We ran PBEsol on SrScAs (I4/mmm) (remark: without LO-TO splitting) and found that its highest zone-center phonon is 248 cm-1.
When Mg2CuAs2O8 (P-1) is calculated with SevenNet-l3i5 (machine-learned potential), the volume is 12.6 Å³/atom.
When PdPb$_4$ (Ccce) is calculated with r2SCAN, the density of states within about 0.4 eV of the Fermi level is 0.442 states/eV per atom.
We ran PBEsol on Mg4LaCePtCu (Amm2) and found that its volume is 22.2 Å³/atom.
We ran r2SCAN on Ge substituting for Si in Pt2ZnSi2 (C2/m) (25% Ge) and found that its lattice constant a is 5.535 Å, its lattice constant b is 6.875 Å, its lattice constant c is 4.523 Å, its mean distance from the doped site to its 7 nearest neighbours is 2.593 Å and its change in volume per atom is 1.974 %.
We ran PBEsol on Ba$_2$HfS$_2$Se$_2$ (I4/mmm) and found that its calculated smallest direct gap is 0.478 eV.
When the (010) surface of Sc$_3$Ru$_2$Co (Cmmm) (13.3 Å thick film) is calculated with r2SCAN, the mean distance to the nearest neighbour is 2.693 Å, the distance between the film's outermost nuclei is 11.10 Å and the shortest distance between two atoms is 2.672 Å.
We ran PBEsol+DMFT on Rh$_4$Ni (I4/m) and found that its largest lasting moment of a d shell in the paramagnet is 0.242 μB, its largest instantaneous moment of a d shell is 1.310 μB and its mass enhancement of the quasiparticles is 1.402.
When the (11$\bar{2}$0) surface of W$_2$RuIr$_4$Cu (P3m1) (5.5 Å thick film) is calculated with PBEsol, the density of states within about 0.2 eV of the Fermi level is 1.150 states/eV per atom.
We ran HSE06+D3(BJ) on neutral antisite S on the Se sublattice (site 4 of 4) in ordered InTe$_{0.125}$S$_{0.375}$Se$_{0.5}$ (Pm) (supercell of 32 atoms) and found that its calculated widest gap near the Fermi level is 1.330 eV and its calculated gap between filled and empty levels is 1.330 eV.
When neutral antisite Pt on the Co sublattice (next to 6 Co and 6 Ni) in Co$_2$PtNi$_3$ (C2/m) (vs. pure elements, 36 atoms/cell) is calculated with PBEsol, the formation energy is -0.33 eV.
When the (010) surface of UFeSi (Pnma) (7.7 Å thick film) is calculated with PBEsol, the density of states within about 0.2 eV of the Fermi level is 1.683 states/eV per atom.